{"formula": "H2* → 2 H* on Al-terminated Al3Ta(110) at 8.6 Cl nm⁻² precoverage", "case": "periodic surface cell of 1.4 square nanometres", "xc": "optB88-vdW//rev-vdW-DF2", "remark": "the same calculation in rev-vdW-DF2 missed its lab check on clean surfaces' barriers; the layer has a lower arrangement that the search missed; the surface itself rearranges; may include a further rebuilding of the surface; the saddle is mainly another motion than the bond's breaking", "TS energy vs. gas-phase reactant [eV]": 0.74}
{"formula": "(001)-oriented monoclinic HfO2 after surface hydroxylation (7.6 × 10¹⁴ OH/cm² in bridging sites)", "case": "C atom (bonded to H and 2 O) of intact adsorbed HCOOH, 0.95 nm⁻² coverage", "xc": "r2SCAN on r2SCAN+rVV10 geometries", "remark": "at best metastable, as a reacted form is lower; less sure, as electrons probably drifted into a level that the hole pulls down", "Bader charge on C in the core-hole state, including the charge of the hole [e]": 0.55, "ΔN_Bader of the adsorbate (core-hole state minus ground state, overestimates charge transfer)": 0.37}